## CoMnO2(OH)2 (space group Pm)
r2SCAN meta-GGA results
largest atomic moment: 2.53 μB
magnetisation: 0.00 T
lead of parallel spins over the best other order: -88 meV per magnetic atom

## LiGdO2 (space group Cmc2_1)
r2SCAN meta-GGA results
largest atomic moment: 6.87 μB
magnetisation: 0.00 T
lead of parallel spins over the best other order: -3 meV per magnetic atom